Calculations on the reaction CH3* + H* → CH4(g) (recombinative desorption) at facing atoms of two dimer rows (Ge-CH3 and Sn-H) on otherwise uncovered germanium (001) surface with 2×1 periodicity (2.56 nm² slab cell) with RPBE//r2SCAN+rVV10 (remark: r2SCAN+rVV10 missed its lab check on barriers) yield an activation energy E<sub>a</sub> of 1.76 eV and a ΔE‡_rev (adsorbed products) of 2.05 eV.

Calculations on Si-H scission in the SiGe cluster model SiH<sub>2</sub>(GeH<sub>3</sub>)-H by H2O, assisted by NH<sub>3</sub>, in water (3 extra explicit H2O, [etchant] = 1 M, associative pathway) with LC-ωPBE-D3(BJ)/SMD//B3LYP-D4 (remark: this method missed its lab check; the change with temperature is unreliable) yield a log10 of the Eyring rate constant per bond (s⁻¹) at 80 °C and 1 M etchant of -2.6.

Calculations on a W interstitial defect in cubic BAs (charge-neutral) with PBEsol (partly with r2SCAN force constants) + T-matrix (remark: not checked against measurements; from a small supercell, whose images affect the defect strongly; the force constants are rough) yield a lowest resonant phonon-scattering frequency, sharp or broad, from the scattering phase shifts of 2.9 THz.

Calculations on the reaction O-H* + Zn(acac)2 → O-Zn(acac)* + Hacac (first ligand exchange) on hydroxylated wurtzite ZnO(0001), with 5.6 bridging OH per nm² (1.08 nm² cell) with rev-vdW-DF2//r2SCAN+rVV10 (remark: r2SCAN+rVV10 missed its lab check on barriers; crowded by its periodic images; the polar slab has an unscreened field) yield an E<sub>a</sub> from the adsorbed state of 1.09 eV, an E<sub>TS</sub> − E(separated reactants) of -0.59 eV and a reverse barrier (from the adsorbed state) of 0.61 eV.

Calculations on the Zn-Zr pair (Zn<sub>Al</sub>–Zr<sub>Al</sub>) in corundum (Al<sub>2</sub>O<sub>3</sub>) (charge -1, spin 1/2, about C1 symmetry, nucleus: Zn with 6 O at 1.91 to 2.24 Å, part of the defect, 2.82 Å from the atom with the most spin) with DFT-HSE06 (remark: the isotropic part lacks core polarization) yield an isotropic part of the zinc-67 hyperfine coupling of 0.29 MHz and a Zn-67 anisotropic HFCC A<sub>dip</sub> (A∥ = A<sub>iso</sub> + 2A_dip) of 0.39 MHz.

With transition-state theory on RPBE//r2SCAN+rVV10, we obtain for the reaction GaCH3* → Ga* + CH3* (decomposition of an adsorbed fragment; the group's CH3 moves to a surface Ge atom that is two bonds from its site) bridging the two atoms of one dimer (Ge and Ge) on otherwise uncovered germanium (001) surface with 2×1 periodicity (2.56 nm² slab cell) (remark: r2SCAN+rVV10 missed its lab check on barriers; the surface rearranged as it relaxed) a log10 k (s⁻¹) for barrier crossing from the initial state of the path, 300 °C of 4.8, a log10 k (s⁻¹) for barrier crossing from the initial state of the path, 400 °C of 6.0 and a log10 k (s⁻¹) for barrier crossing from the initial state of the path, 500 °C of 6.8.

Calculations on the N-Zr pair (N<sub>O</sub>–Zr<sub>Si</sub>) in low quartz (SiO<sub>2</sub>) (charge +2, spin 1/2, about C1 symmetry, nucleus: Si with 4 O at 1.58 to 1.74 Å, 2.74 Å from the atom with the most spin) with DFT-HSE06 (remark: the isotropic part lacks core polarization) yield a ²⁹Si A-tensor principal component of least magnitude of 3.42 MHz, an intermediate-magnitude principal value of the ²⁹Si hyperfine tensor of 6.79 MHz and a silicon-29 hyperfine interaction along the principal axis of strongest coupling of 6.92 MHz.

Calculations on the reaction HCl(g) → HCl(surface, split or whole) on HCl/Cu<sub>2</sub>O(111) (2.4 molecules nm⁻² adsorbed on the clean surface) (lateral cell area of 1.24 nm²) with r2SCAN+rVV10 (remark: not checked against measurements; a rebuilt layer, which a real surface needn't reach) yield a mean differential reaction energy over the range from zero to this coverage of -2.06 eV and a mean energy of reaction for raising the coverage from 0.8 per nm² to this value of -1.97 eV.

Calculations on the reaction WCl4* → WCl3* + Cl* (further dissociation; following WCl5 → WCl4* + Cl*; the grafted W is bonded to four Rh of the surface) on Rh(111) clean surface (0.99 nm² slab cell) with r2SCAN+rVV10 (remark: r2SCAN+rVV10's magnetism here may be an artefact) yield a zero-point energy difference between transition state and initial state of -0.01 eV.

With r2SCAN+rVV10, we obtain for the band of the O-H stretch of weakly hydrogen-bonded OH bonded to Al (3 modes per cell) at the reacting site before the step O-H* + Hf(NMe2)4 → O-Hf(NMe2)3* + HNMe2 on AlN(10-10) with 1 ML OH atop surface Al and 1 ML H atop surface N (one per site) (lateral cell size 0.9 nm²) a mean internuclear distance r of the bonds taking part in the stretch of 0.965 Å, a bond-projected interatomic force constant in Cartesian coordinates of 48.5 eV/Å² and a H···O hydrogen-bond length of 2.35 Å.

With one-shot HSE06 on r2SCAN+rVV10 orbitals and geometries, we obtain for a wurtzite ZnO (0001) slab model (space group P63mc, 7 cation layers, no substrate) (2×2 surface cell, positive face with 2 OH⁻ added, negative face with 2 H⁺ added, 1 Be replacing Zn per 36 Å² cell, located in the negative face's outermost cation layer) (remark: the same calculation in r2SCAN+rVV10 missed its lab check) an energy change on moving Be from the film's middle to the site, negative if favorable of -0.397 eV per Be.

With LAK on r2SCAN geometries, we obtain for a Ga atom (bonded to 4 O; 3.84 Å from the defect) at an O vacancy holding one H (charge -1; as H on metal; the missing O was bonded to 3 Ga; nearest metals Ga at 1.8 Å, Ga at 1.8 Å, Ga at 2.0 Å, Ga at 3.3 Å and Ga at 3.6 Å) in a-In-Ga-O (cation ratio In:Ga = 1:5) (remark: such values missed their lab check; a learned potential made the glass; metals trap two of the electrons, and in HSE06 such forms are almost never as stable as charge +1) a ⁷¹Ga QCC (C_Q) of -19.1 MHz.

Calculations on the band of the symmetric N-H stretch of weakly hydrogen-bonded NH2 bonded to Hf and Si (one mode per cell) at the reacting site after the step N-H* + Hf(NMe2)4 → N-Hf(NMe2)3* + HNMe2 on β-Si3N4(0001) with 6.0 NH2 and 6.0 NH per nm² (1.5 nm² cell) with rev-vdW-DF2 (remark: not checked against measurements; the product may have lower forms) yield a per-cell infrared absorption intensity for light polarized normal to the surface of 0.0 km/mol.

With BEEF-vdW on rev-vdW-DF2 geometries, we obtain for an ordered monolayer of the sulfonic acid C8H18O3S (R-SO3H → RSO3* + H*, R = octyl, H* on a surface anion) on clean β-Ga<sub>2</sub>O<sub>3</sub>(010) (surface density 1.46 molecules per nm², 1 in each cell) (remark: this kind of calculation missed its lab check; such changes were mostly too negative) a work function change upon coating (vacuum level shift, no band bending) of -0.71 eV.

With DFT-r2SCAN, we obtain for an O atom (bonded to 2 In and 1 Ga; 2.47 Å from the defect) at an O vacancy holding one H (charge +1; as H on metal; the missing O was bonded to 1 In and 2 Ga; nearest metals Ga at 1.8 Å, Ga at 1.9 Å, In at 2.1 Å, Ga at 3.0 Å and Ga at 3.3 Å) in a-In-Ga-O (cation ratio In:Ga = 1:2) (remark: not checked against measurements; a learned potential made the glass; without the cell's charged background, about 0.2 eV higher per unit of positive charge; with the core hole its sign may differ) an initial-state O 1s core-level shift (CLS) from the mean O binding energy in the defect-free film of -0.06 eV and an O 1s binding energy shift in the initial-state approximation, relative to the same atom without the defect of 0.36 eV.

Calculations on the Sc-O pair (Sc<sub>Si</sub>–O<sub>i</sub>) in 4H-SiC in #186 (4H polytype, charge +1, spin 1, on the quasi-cubic site of Si, about C1 symmetry, nucleus: C with 3 Si at 1.85 to 1.88 Å and 1 Sc at 2.13 Å, 3.68 Å from the atom with the most spin) with DD-PBE0 on HSE06 geometries (remark: the ground state is unsure) yield an isotropic HFCC for ¹³C of 20.7 MHz, an axial component b of the carbon-13 hyperfine tensor (A∥ = a + 2b) of 21.0 MHz and a local spin population from Voronoi analysis of 0.431 electrons.

Calculations on thermal Ir ALD on Ir(111) with CpIr(C2H4)2 as the precursor and NH<sub>3</sub> as the co-reactant (doses: 10 Pa for 2 s then 100 Pa for 10 s, with 5 s purges) with a mean-field microkinetic model on r2SCAN+rVV10//rev-vdW-DF2 (worse than guessing on published processes) (remark: this model missed its lab check; the model has no sink for the precursor's carbon, so any that stays limits growth) yield an onset temperature of the ALD window in a scan from 50 to 400 °C of 400 °C.

Calculations on the Cl-Y pair (Cl<sub>O</sub>–Y<sub>Zr</sub>) in m-ZrO<sub>2</sub> (charge +1, spin 1/2, on the O site with 3 Zr at a mean 2.09 Å, about C1 symmetry, nucleus: O with 3 Zr at 2.21 to 2.30 Å and 1 Cl at 2.37 Å, with the most spin) with r2SCAN on HSE06 geometries (remark: this charge is never the stable one; in a test radical the isotropic part was over 25% off the all-electron value) yield a ¹⁷O A<sub>iso</sub> of -90.6 MHz and an anisotropic part b of the ¹⁷O hyperfine interaction (A∥ = a<sub>iso</sub> + 2b) of -110 MHz.

With optB88-vdW on rev-vdW-DF2 geometries, we obtain for an ordered monolayer of the sulfonic acid C12H26O3S (R-SO3H → RSO3* + ½ H2, R = dodecyl) on bare Ni(111) surface (surface density 4.81 molecules per nm², 1 in each cell) (remark: not checked against measurements; uncertain by about 0.2 μB) an adsorption-induced change in the spin magnetic moment of the ferromagnetic slab of 0.2 μB per molecule.

With r2SCAN+rVV10, we obtain for La-substituted m-phase ZrO<sub>2</sub> (P21/c) with a La cation fraction of 6.25% and a compensating O-vacancy fraction of 1.56% (ε<sub>xx</sub> = ε<sub>yy</sub> = -1% referred to the polar phase's (001) plane, this phase's own lowest-energy orientation, one SQS realization, Zr<sub>30</sub>La<sub>2</sub>O<sub>63</sub>) (remark: not checked against measurements) a total energy relative to the ferroelectric orthorhombic (Pca2_1) film of -3.6 meV per formula unit.

With DFT-HSE06, we obtain for Al on Ta's site in a stack of amorphous Ta2O5 between TiN(001) electrodes with 5.2 more O per nm² (2.8 Å from the electrode's outer plane at interface 1, at a site bonded to 1 N + 6 O, 8.6×10¹³ per cm²) (remark: one site in one model; includes a wider rearrangement of the stack; a hybrid's energy for a metal is a doubtful reference; not checked against measurements) a formation energy at the electrode's Fermi level (against fcc Al and bcc Ta) of 0.76 eV.

Calculations on an Au-for-Dy substitution in cubic Dy<sub>2</sub>O<sub>3</sub> (24d Wyckoff site, 6 O neighbors at an average of 2.28 Å, most favourable growth conditions, Δμ_Au = 0 eV and Δμ_Dy = -7.83 eV relative to the elemental phases) with r2SCAN with HSE06 band edges (remark: the guest's 4f shell is frozen; not checked against measurements) yield a defect formation energy at the valence band maximum (q = +2) of -0.07 eV, a defect formation energy at the valence band maximum (q = 0) of 2.35 eV, a defect formation energy at the valence band maximum (q = -1) of 5.27 eV, a defect formation energy at the valence band maximum (q = -2) of 7.84 eV, a defect formation energy at the valence band maximum (q = -3) of 13.32 eV and a defect formation enthalpy with the Fermi energy at midgap of 2.35 eV.

Calculations on the reaction Ti(CH3CH(CH3)O)4(g) + 4 SiH2I2(g) → TiSi2(s) + 2 SiI4(g) + 4 CH3C(CH3)O(g) + 6 H2(g) with r2SCAN+rVV10//rev-vdW-DF2 (remark: this method missed its lab check, putting depositions too far uphill) yield an E<sub>elec</sub>(products) − E<sub>elec</sub>(reactants) of 5.92 eV, a Gibbs free energy of reaction at 200 °C and 1 bar partial pressure of each gas of 0.76 eV, a Gibbs free energy of reaction at 300 °C and 1 bar partial pressure of each gas of -0.15 eV and a Gibbs free energy of reaction at 400 °C and 1 bar partial pressure of each gas of -1.06 eV.

Calculations on the Sr-Ta pair (Sr<sub>Hf</sub>–Ta<sub>Hf</sub>) in monoclinic HfO<sub>2</sub> in #14 (charge state -1) with DFT-r2SCAN (remark: such values missed their lab check) yield an initial-state chemical shift of the oxygen 1s binding energy for one atom 5.7 Å from the centre of the defect, referenced to the perfect lattice of -0.39 eV.